[r2SCAN+rVV10 with HSE06 band edges] film of cubic RbBr(100) on orthorhombic SrGd2O4(001) (remark: 4f levels left out): valence offset (film less substrate) = -0.636 eV, conduction offset (film less substrate) = -0.363 eV
[r2SCAN+rVV10 with HSE06 band edges] film of cubic RbI(110) on rhombohedral GeTe(11-20): valence offset (film less substrate) = -2.04 eV, conduction offset (film less substrate) = 1.86 eV
[r2SCAN+rVV10 with HSE06 band edges] Fm-3m LiCl(100) on P63/mmc BN(0001): valence offset (film less substrate) = -1.21 eV, conduction offset (film less substrate) = 1.16 eV
[r2SCAN+rVV10 with HSE06 band edges] film of cubic KMgF3(100) on tetragonal HfSiO4(100): valence offset (film less substrate) = -1.84 eV, conduction offset (film less substrate) = 0.670 eV